Calculated properties

| Compound | Symmetry | Functional | Remark | Result |
|---|---|---|---|---|
| MnIr2 | P-3m1, no. 164 | LDA | - | spin-spiral wave vector magnitude q from the generalized Bloch theorem 880 ° per nm |
| CsCr2OsO6 | P312 | r2SCAN+U | - | E_form -1.9 eV per atom |
| Bi2NiO5 | P2_1/c, no. 14 | r2SCAN+U+rVV10 | - | theoretical density 8.94 g/cm³; energy above the convex hull of competing phases 45 meV/atom |
| Y2Fe2C | R-3m, no. 166 | r²SCAN | - | maximum local magnetic moment 2.18 μB; μ_0M 0.00 T; absolute value of the spin polarization at E_F 0.00 %; ferromagnetic stabilization energy relative to the lowest competing magnetic order -13 meV per magnetic atom |
| Na2SeI6 | Fddd, no. 70 | diffusion Monte Carlo on cohesion (with LDA's fixed nodes, against r2SCAN+rVV10) | - | ΔE_coh (DMC − DFT) -0.16 eV per atom |
| Ta2Mo2SiB6 | Cmmm, no. 65 | r²SCAN | - | calculated E_g 0.0 eV |
| nickel(II) pyrophosphate | C2/c, no. 15 | r2SCAN+U | - | magnetic moment per atom 0.0 Bohr magnetons per atom |
| MnGe2O4(AsO4) | P1, no. 1 | HSE06 | the magnetic order is undecided | magnetic moment per atom 0.0 Bohr magnetons per atom |